compound	system	method	remark	result
hydroxylated α-cristobalite SiO2(101) (single silanols, 4.9 OH/nm²)	reaction Zr-O-H* + Ti(OMe)4 → Zr-O-Ti(OMe)3* + MeOH (next cycle's ligand exchange; following O-H* + ZrCl4 → O-ZrCl3* + HCl and then O-ZrCl3* + H2O → O-ZrCl2(OH)* + HCl and then O-ZrCl2(OH)* + H2O → O-ZrCl(OH)2* + HCl and then O-ZrCl(OH)2* + H2O → O-Zr(OH)3* + HCl; the grafted Zr is bonded to one O and one OH of the surface), slab area 1.63 nm² per cell	rev-vdW-DF2//r2SCAN+rVV10	not checked against measurements	energy of adsorption of the unreacted species (exothermic taken as negative) -1.90 eV; reaction energy from separated reactants to separated products -0.73 eV; reaction energy ΔE at the best site sampled, with reactants and products at infinite separation -0.78 eV; ΔE (separated reactants → adsorbed products, before desorption) -1.86 eV; ΔE for desorption of the volatile product 1.13 eV
clean germanium (001) surface with a 2×1 reconstruction	reaction SnCl2(g) → SnCl2* (addition to dangling bonds; the Sn atom bridges the two sites) at neighbouring atoms of two dimers in one row (bare Ge and bare Ge), periodic surface cell, 2.56 nm²	HSE06-D3(BJ)//r2SCAN+rVV10	not checked against measurements; one of the step's bonds has already formed	precursor-state adsorption energy before reaction (negative = bound) -2.26 eV